Formula	Symmetry	Case	Method	Remark	Result
NbSnS4	C2/m	-	r2SCAN+D3(BJ)	-	a 13.11 Å; lattice constant b 3.533 Å; lattice parameter c 6.435 Å; density ρ 4.328 g cm⁻³; average nearest-neighbor distance 2.492 Å; conventional unit cell angle β 118.9 °
In7P5Sb2	R3m	-	DFT-r2SCAN	-	a 4.303 Å; lattice parameter c 74.13 Å
CoNi<sub>2</sub>Sb	P4/mmm	-	DFT-r2SCAN	-	a 3.651 Å; lattice parameter c 3.725 Å
ordered Sn<sub>0.375</sub>Si<sub>0.625</sub>	P-4m2	-	DFT-PBEsol	-	a 4.140 Å; lattice parameter c 11.68 Å
HfNbAu	P4/nmm	Zr<sub>Hf</sub> defect, 1 in every 8 substituted	DFT-r2SCAN	-	a 3.452 Å; lattice parameter c 9.481 Å; mean distance between the dopant and its 14 nearest neighbours 3.112 Å; per-atom volume change ΔV/V<sub>0</sub> 0.290 %
Sr<sub>2</sub>SnO<sub>4</sub>	P4<sub>2</sub>/ncm	Y<sub>Sr</sub> defect, 1 in every 8 substituted	DFT-r2SCAN	-	a 5.818 Å; lattice parameter c 12.47 Å; mean distance between the dopant and its 7 nearest neighbours 2.494 Å; per-atom volume change ΔV/V<sub>0</sub> 1.323 %
Fe3CoPdNi3	Pmm2	-	DFT-r2SCAN	-	a 3.520 Å; lattice constant b 3.643 Å; lattice parameter c 7.302 Å; density ρ 9.028 g cm⁻³; average nearest-neighbor distance 2.494 Å; average distance between Pd and its 12 nearest neighbours 2.576 Å
LaIrGa<sub>3</sub>	Fmm2	-	DFT-r2SCAN	-	a 6.163 Å; lattice constant b 6.154 Å; lattice parameter c 10.49 Å; density ρ 9.015 g cm⁻³; average nearest-neighbor distance 2.617 Å; average distance between La and its 16 nearest neighbours 3.363 Å
Hg<sub>2</sub>GeSiAs<sub>4</sub>	I-4	-	DFT-r2SCAN	-	a 5.955 Å; lattice parameter c 11.19 Å
Ru<sub>6</sub>RhAl<sub>7</sub>	P4/mmm	Ni<sub>Ru</sub> defect (site 3 of 3), 8.33% Ni doping	DFT-r2SCAN	-	a 2.971 Å; lattice parameter c 20.86 Å; mean distance between the dopant and its 8 nearest neighbours 2.568 Å; per-atom volume change ΔV/V<sub>0</sub> -0.737 %
BaMg<sub>5</sub>Ga<sub>2</sub>	Immm	-	DFT-r2SCAN	-	a 4.516 Å; lattice constant b 8.169 Å; lattice parameter c 10.86 Å
Cd<sub>5</sub>OS<sub>4</sub>	I-4m2	-	DFT-HSE06	-	a 4.082 Å; lattice parameter c 27.92 Å
FeCo6P4	P-6m2	Ni substituting for Co (4-fold site), 1 in 18	DFT-r2SCAN	not the ground state	a 6.492 Å; lattice parameter c 3.273 Å; mean distance between the dopant and its 4 nearest neighbours 2.219 Å; per-atom volume change ΔV/V<sub>0</sub> 0.001 %
FeCoPd<sub>2</sub>P<sub>2</sub>	P-4m2	-	DFT-r2SCAN	-	a 3.610 Å; lattice parameter c 5.762 Å; density ρ 8.615 g cm⁻³; average nearest-neighbor distance 2.223 Å; average distance between P and its 5 nearest neighbours 2.208 Å
AgTeF<sub>6</sub>	P-31c	Cl<sub>F</sub> defect, 1 in every 24 substituted	DFT-PBEsol	-	a 5.750 Å; lattice parameter c 10.54 Å; per-atom volume change ΔV/V<sub>0</sub> 1.261 %
Li2CrCl4	C2/c	-	DFT-r2SCAN	not the ground state	a 10.14 Å; lattice constant b 10.14 Å; lattice parameter c 7.423 Å